Computed values

## Mg₃ZnSi₄O₁₂ (space group C2)
DFT-PBEsol results
remark: doubtful: the cell and its end members may not have kept one structure
ΔH_mix relative to MgSiO₃ (C2/c) and ZnSiO₃ (C2/c): -0.845 meV atom⁻¹